Calculations on Ba3MgPtO6 (R-3c) (at 600 K) with DFT (r2SCAN) yield a frequency at 50% cumulative lattice thermal conductivity for 100 nm grains of 66 cm-1 and a frequency at 90% cumulative lattice thermal conductivity for 100 nm grains of 198 cm-1.